{"compound": "AcCsSSe", "space_group": "#160", "method": "SevenNet-l3i5+D3(BJ) (machine-learned potential)", "C44 [GPa]": 12.39, "isotropic aggregate VS [km s⁻¹]": 1.576, "Debye temperature derived from elastic moduli [K]": 159.6}
{"compound": "ordered Cd0.5Hg0.5Se0.75Te0.25", "space_group": "#156", "method": "DFT-LDA", "C44 [GPa]": 12.33, "polycrystalline Poisson's ratio ν (Hill average)": 0.374, "polycrystalline longitudinal sound velocity [km s⁻¹]": 3.205, "isotropic aggregate VS [km s⁻¹]": 1.439, "Debye temperature derived from elastic moduli [K]": 156.8}
{"compound": "Ag2ScY", "space_group": "#225", "method": "HSE06 hybrid DFT", "C44 [GPa]": 29.24, "polycrystalline Poisson's ratio ν (Hill average)": 0.350, "polycrystalline longitudinal sound velocity [km s⁻¹]": 4.050, "isotropic aggregate VS [km s⁻¹]": 1.947, "Debye temperature derived from elastic moduli [K]": 231.6}
{"compound": "Ca2SrAs2", "space_group": "#164", "method": "PET-OMat-S (machine-learned potential)", "C44 [GPa]": 29.25, "polycrystalline Poisson's ratio ν (Hill average)": 0.260, "polycrystalline longitudinal sound velocity [km s⁻¹]": 4.327, "isotropic aggregate VS [km s⁻¹]": 2.465, "Debye temperature derived from elastic moduli [K]": 259.4}
{"compound": "Te4AsP3Cl4", "space_group": "P3m1", "method": "rVV10", "remark": "doubtful: it relaxed to a cell whose proportions differ from the given one's by over 8%", "C44 [GPa]": 20.24, "maximum zone-centre phonon frequency ω_max of the modelled cell [cm⁻¹]": 309.9, "energy relative to the composition-weighted average of TeAsCl and TePCl in their P3m1 forms [meV atom⁻¹]": -1.704, "polycrystalline Poisson's ratio ν (Hill average)": 0.255}
{"compound": "Ti5S4", "space_group": "#87", "method": "PET-OMat-S (machine-learned potential)", "C44 [GPa]": 61.00, "polycrystalline Poisson's ratio ν (Hill average)": 0.269, "polycrystalline longitudinal sound velocity [km s⁻¹]": 6.436, "isotropic aggregate VS [km s⁻¹]": 3.620, "Debye temperature derived from elastic moduli [K]": 470.3}
{"compound": "ordered Ba0.8Ca0.2O", "space_group": "#87", "method": "rigid-ion Morse (force field)", "C44 [GPa]": 19.68, "maximum zone-centre phonon frequency ω_max of the modelled cell [cm⁻¹]": 413.1, "polycrystalline Poisson's ratio ν (Hill average)": 0.278, "polycrystalline longitudinal sound velocity [km s⁻¹]": 4.299, "isotropic aggregate VS [km s⁻¹]": 2.383, "Debye temperature derived from elastic moduli [K]": 294.8}
{"compound": "ZrInZn2", "space_group": "P4/mmm", "method": "PET-OMAD-S (machine-learned potential)", "C44 [GPa]": 66.66, "polycrystalline Poisson's ratio ν (Hill average)": 0.262, "polycrystalline longitudinal sound velocity [km s⁻¹]": 4.618, "isotropic aggregate VS [km s⁻¹]": 2.621, "Debye temperature derived from elastic moduli [K]": 333.1}